First-principles data

Task: estimate the PET-OMAD-S (machine-learned potential) result for trigonal Al3As4Ga3Sb2 [P3m1].
Answer: elastic constant C44 30.14 GPa and highest zone-center phonon frequency of the computed cell 354.9 cm^-1